Compound  Space group  System  Theory  Remark  Result
CaZrSeO6  P312  on the lattice of CaZrTeO6  BEEF-vdW  -  Voigt–Reuss–Hill shear modulus 38.53 GPa; modulus of elasticity (Hill average) 97.80 GPa; elastic stiffness coefficient c11 183.5 GPa; elastic stiffness coefficient c12 83.74 GPa; elastic stiffness coefficient c13 22.64 GPa
Ag2MgZrSeS3  Pm  -  PBEsol  -  Voigt–Reuss–Hill shear modulus 20.50 GPa; modulus of elasticity (Hill average) 53.38 GPa; isotropic Poisson ratio (VRH) 0.302; polycrystalline longitudinal elastic wave velocity vl 3.798 km/s; polycrystalline transverse sound velocity 2.022 km/s
ZnPb3Se2Te2  Cmmm  -  GFN1-xTB (tight binding)  -  Voigt–Reuss–Hill shear modulus 26.95 GPa; modulus of elasticity (Hill average) 72.38 GPa; isotropic Poisson ratio (VRH) 0.343; polycrystalline longitudinal elastic wave velocity vl 3.659 km/s; polycrystalline transverse sound velocity 1.788 km/s; Debye temperature derived from elastic moduli 199.1 K
ordered Sr2.5Ca0.5Cd2  P4/mmm  -  PET-OMat-S (machine-learned potential)  -  Voigt–Reuss–Hill shear modulus 13.40 GPa; modulus of elasticity (Hill average) 32.79 GPa; elastic stiffness coefficient c11 37.88 GPa; elastic stiffness coefficient c12 11.64 GPa; elastic stiffness coefficient c13 12.91 GPa; elastic stiffness coefficient c33 28.56 GPa
Hf5MoCo4  P4/mmm  -  SevenNet-l3i5 (machine-learned potential)  -  Voigt–Reuss–Hill shear modulus 24.39 GPa; modulus of elasticity (Hill average) 69.68 GPa; elastic stiffness coefficient c11 212.4 GPa; elastic stiffness coefficient c12 140.8 GPa; elastic stiffness coefficient c13 140.1 GPa; elastic stiffness coefficient c33 200.2 GPa
HfZrCo2Zn2  Amm2  -  PET-OMat-S (machine-learned potential)  -  Voigt–Reuss–Hill shear modulus 58.84 GPa; modulus of elasticity (Hill average) 154.6 GPa; isotropic Poisson ratio (VRH) 0.313; polycrystalline longitudinal elastic wave velocity vl 4.802 km/s; polycrystalline transverse sound velocity 2.504 km/s; Debye temperature derived from elastic moduli 336.1 K
SrCaAu2Sn2  P-3m1  -  PET-OMat-S (machine-learned potential)  -  Voigt–Reuss–Hill shear modulus 27.61 GPa; modulus of elasticity (Hill average) 69.60 GPa; elastic stiffness coefficient c11 114.7 GPa; elastic stiffness coefficient c12 43.02 GPa; elastic stiffness coefficient c13 23.13 GPa; elastic stiffness coefficient c33 59.06 GPa
Ta2WCo9  R3m  -  EAM (force field)  -  Voigt–Reuss–Hill shear modulus 47.89 GPa; modulus of elasticity (Hill average) 133.6 GPa; elastic stiffness coefficient c11 285.3 GPa; elastic stiffness coefficient c12 225.7 GPa; elastic stiffness coefficient c13 139.0 GPa; elastic stiffness coefficient c33 336.0 GPa
ScAl6GaAs8  P3m1  -  r²SCAN  doubtful: the cell is unstable against strain in DFT  Voigt–Reuss–Hill shear modulus 25.33 GPa; modulus of elasticity (Hill average) 68.09 GPa; elastic stiffness coefficient c11 128.1 GPa; elastic stiffness coefficient c12 48.03 GPa; elastic stiffness coefficient c13 37.77 GPa; elastic stiffness coefficient c33 151.8 GPa
Y3PBi2  P-3m1  -  SevenNet-0 (machine-learned potential)  -  Voigt–Reuss–Hill shear modulus 23.97 GPa; modulus of elasticity (Hill average) 63.96 GPa; elastic stiffness coefficient c11 86.21 GPa; elastic stiffness coefficient c12 39.34 GPa; elastic stiffness coefficient c13 59.40 GPa; elastic stiffness coefficient c33 105.7 GPa
Zr6CO2  P-31m  lattice parameters set to Ti6CO2 values  PET-MAD-S 1.6 (machine-learned potential)  -  Voigt–Reuss–Hill shear modulus 128.9 GPa; modulus of elasticity (Hill average) 350.8 GPa; elastic stiffness coefficient c11 594.4 GPa; elastic stiffness coefficient c12 304.5 GPa; elastic stiffness coefficient c13 351.1 GPa; elastic stiffness coefficient c33 574.5 GPa
Cs3KPd2H4  Amm2  on the lattice of Cs3RbPd2H4  PET-MAD-S 1.6+D3(BJ) (machine-learned potential)  -  Voigt–Reuss–Hill shear modulus 6.40 GPa; modulus of elasticity (Hill average) 16.78 GPa; isotropic Poisson ratio (VRH) 0.310; polycrystalline longitudinal elastic wave velocity vl 2.307 km/s; polycrystalline transverse sound velocity 1.211 km/s; Debye temperature derived from elastic moduli 138.1 K